DFT results

the initially bare SrO-terminated tetragonal SrTiO3(001) surface with 2 Cl in place of each of 0.8 O per nm² (1.21 nm² slab cell) was studied in RPBE//r2SCAN+rVV10, where its ΔE_vac vs. the unmodified surface (referenced to the potential deep in the slab) equals 1.56 eV.